Calculated properties

We ran r²SCAN on BaCu<sub>6</sub>Te<sub>6</sub>S (P2) and found that its electrons per atom (filled shells, Te 5p) is 4.6, its band centre from the Fermi level (filled shells, Te 5p) is -3.53 eV, its electrons per atom (filled shells, S 3p) is 5.0 and its band centre from the Fermi level (filled shells, S 3p) is -4.53 eV. We ran r²SCAN on the Sr-Ni-Zn compound Sr<sub>3</sub>Ni<sub>4</sub>Zn<sub>4</sub> (I-43m) and found that its electrons per atom (filled shells, Ni 3d) is 9.1, its band centre from the Fermi level (filled shells, Ni 3d) is -1.64 eV, its electrons per atom (filled shells, Zn 3d) is 10 and its band centre from the Fermi level (filled shells, Zn 3d) is -7.21 eV. When the calcium nickel cobalt nitride Ca<sub>2</sub>NiCoN<sub>2</sub> (Pmmm) is calculated with r²SCAN, the electrons per atom (filled shells, Ni 3d) is 8.7, the band centre from the valence band top (filled shells, Ni 3d) is -2.10 eV, the electrons per atom (filled shells, Co 3d) is 7.7, the band centre from the valence band top (filled shells, Co 3d) is -2.00 eV, the electrons per atom (filled shells, N 2p) is 4.6 and the band centre from the valence band top (filled shells, N 2p) is -4.04 eV. We ran r²SCAN on LiCe<sub>2</sub>AgO<sub>2</sub>Te<sub>2</sub> (P-4m2) and found that its electrons per atom (filled shells, O 2p) is 4.7, its band centre from the valence band top (filled shells, O 2p) is -4.62 eV, its electrons per atom (filled shells, Te 5s) is 1.7, its band centre from the valence band top (filled shells, Te 5s) is -11.75 eV, its electrons per atom (filled shells, Te 5p) is 4.9 and its band centre from the valence band top (filled shells, Te 5p) is -3.14 eV. We ran r2SCAN+rVV10 on Ag<sub>2</sub>CuGeTe<sub>4</sub> (I-4) and found that its electrons per atom (filled shells, Ag 4d) is 9.8, its band centre from the Fermi level (filled shells, Ag 4d) is -4.13 eV, its electrons per atom (filled shells, Cu 3d) is 9.7, its band centre from the Fermi level (filled shells, Cu 3d) is -2.50 eV, its electrons per atom (filled shells, Ge 4s) is 1.5 and its band centre from the Fermi level (filled shells, Ge 4s) is -9.34 eV. When the Zr-Co-In compound ZrCo<sub>4</sub>In (F-43m) is calculated with r²SCAN, the electrons per atom (filled shells, In 5p) is 2.8 and the band centre from the Fermi level (filled shells, In 5p) is -3.46 eV. When Lu<sub>2</sub>Si<sub>2</sub>O<sub>7</sub> (P4<sub>3</sub>2<sub>1</sub>2) is calculated with r²SCAN, the electrons per atom (filled shells, O 2p) is 5.1 and the band centre from the valence band top (filled shells, O 2p) is -2.35 eV. When the Ru-Au-Al compound RuAuAl<sub>2</sub> (Cmmm) is calculated with r²SCAN, the electrons per atom (filled shells, Ru 4d) is 7.7, the band centre from the Fermi level (filled shells, Ru 4d) is -2.62 eV, the electrons per atom (filled shells, Au 5d) is 9.5, the band centre from the Fermi level (filled shells, Au 5d) is -6.56 eV, the electrons per atom (filled shells, Al 3p) is 2.2 and the band centre from the Fermi level (filled shells, Al 3p) is -4.93 eV. When the titanium iron nitride Ti<sub>3</sub>Fe<sub>3</sub>N (Fd-3m) is calculated with r²SCAN, the electrons per atom (filled shells, Ti 3d) is 2.8, the band centre from the Fermi level (filled shells, Ti 3d) is -2.20 eV, the electrons per atom (filled shells, Fe 3d) is 6.8, the band centre from the Fermi level (filled shells, Fe 3d) is -2.51 eV, the electrons per atom (filled shells, N 2p) is 4.2 and the band centre from the Fermi level (filled shells, N 2p) is -5.19 eV. We ran r²SCAN on the Hf-Mn-Ir compound Hf<sub>4</sub>MnIr<sub>3</sub> (I4/mmm) and found that its electrons per atom (filled shells, Hf 5d) is 3.0, its band centre from the Fermi level (filled shells, Hf 5d) is -3.34 eV, its electrons per atom (filled shells, Mn 3d) is 6.0, its band centre from the Fermi level (filled shells, Mn 3d) is -1.47 eV, its electrons per atom (filled shells, Ir 5d) is 7.9 and its band centre from the Fermi level (filled shells, Ir 5d) is -3.70 eV. We ran r²SCAN on the yttrium ruthenium germanide Y<sub>2</sub>Ru<sub>3</sub>Ge<sub>5</sub> (Ibam) and found that its electrons per atom (filled shells, Ge 4p) is 2.7 and its band centre from the Fermi level (filled shells, Ge 4p) is -3.75 eV. We ran r²SCAN on NZP-type CsZr<sub>2</sub>(PO<sub>4</sub>)<sub>3</sub> and found that its electrons per atom (filled shells, Cs 5p) is 6.0, its band centre from the valence band top (filled shells, Cs 5p) is -5.47 eV, its electrons per atom (filled shells, Zr 4d) is 1.7, its band centre from the valence band top (filled shells, Zr 4d) is -3.80 eV, its electrons per atom (filled shells, P 3p) is 1.0 and its band centre from the valence band top (filled shells, P 3p) is -4.92 eV.